DFT results

RbLaSe2 (space group R-3m), As on Se's site by r²SCAN, against HSE06's band edges => defect's acceptor level, above the valence-band top 1.48 eV, defect's deepest level, from the nearer band edge 1.48 eV